Computed values

Task: estimate the DFT (r2SCAN) result for WC in P-6m2 (structure type WC, shear plane (11-22), shear direction [11-2-3], other σ$_{ij}$ = 0).
Answer: Cauchy shear stress at 21% shear strain 53.0 GPa, Cauchy shear stress at 24.5% shear strain 57.3 GPa, Cauchy shear stress at 28% shear strain 58.8 GPa, Cauchy shear stress at 29.8% shear strain 58.7 GPa and Cauchy shear stress at 31.5% shear strain 56.6 GPa

Task: estimate the DFT (r2SCAN) result for an ordered alloy with Bi substituting for 1 of 8 P atoms in InP in F-43m (neutral In$_{8}$P$_{7}$Bi supercell, space group F-43m, (111)[11-2] shear, all other stress components relaxed).
Answer: Cauchy shear stress at 1.4% shear strain 0.32 GPa, Cauchy shear stress at 3.5% shear strain 0.80 GPa, Cauchy shear stress at 7% shear strain 1.49 GPa, Cauchy shear stress at 10.5% shear strain 2.08 GPa, Cauchy shear stress at 14% shear strain 2.57 GPa and Cauchy shear stress at 17.5% shear strain 2.96 GPa

Q: What does DFT (r2SCAN) give for Pt$_{2}$Si in I4/mmm (pure shear stress on the (011) plane in the [11-1] direction) (remark: past the peak, where the crystal may have given way)?
A: The Cauchy shear stress at 5.7% shear strain is 3.18 GPa.

Task: estimate the DFT (r2SCAN) result for an ordered alloy with Bi substituting for 1 of 8 N atoms in AlN in P6$_{3}$mc (wurtzite phase, neutral Al$_{8}$N$_{7}$Bi cell with P3m1 symmetry, sheared on the (10-10) plane in the [-12-10] direction, all other stresses relaxed to zero).
Answer: Cauchy shear stress at 1.4% shear strain 1.21 GPa, Cauchy shear stress at 3.5% shear strain 3.00 GPa, Cauchy shear stress at 7% shear strain 5.74 GPa, Cauchy shear stress at 10.5% shear strain 7.89 GPa, Cauchy shear stress at 12.2% shear strain 8.57 GPa and Cauchy shear stress at 14% shear strain 8.86 GPa

Task: estimate the DFT-PBEsol result for BeTe in F-43m (pure shear stress on the (111) plane in the [1-10] direction).
Answer: Cauchy shear stress at 21% shear strain 5.74 GPa, Cauchy shear stress at 24.5% shear strain 6.25 GPa, Cauchy shear stress at 28% shear strain 6.62 GPa, Cauchy shear stress at 31.5% shear strain 6.89 GPa, Cauchy shear stress at 35% shear strain 7.02 GPa and Cauchy shear stress at 38.5% shear strain 7.03 GPa

Task: estimate the DFT (r2SCAN) result for AlP in F-43m (pure shear stress on the (111) plane in the [11-2] direction).
Answer: Cauchy shear stress at 42% shear strain 8.00 GPa, Cauchy shear stress at 45.5% shear strain 7.99 GPa and Cauchy shear stress at 49% shear strain 7.60 GPa

Task: estimate the RPBE result for BeSe in F-43m (pure shear stress on the (111) plane in the [-1-12] direction).
Answer: Cauchy shear stress at 1.4% shear strain 0.63 GPa, Cauchy shear stress at 3.5% shear strain 1.62 GPa, Cauchy shear stress at 7% shear strain 3.35 GPa, Cauchy shear stress at 10.5% shear strain 5.17 GPa, Cauchy shear stress at 14% shear strain 7.02 GPa and Cauchy shear stress at 17.5% shear strain 8.83 GPa

Q: What does RPBE give for IrO2 in P42/mnm (rutile-type structure, in shear on (001) along [010], other stresses relaxed)?
A: The Cauchy shear stress at 37.6% shear strain is 35.2 GPa.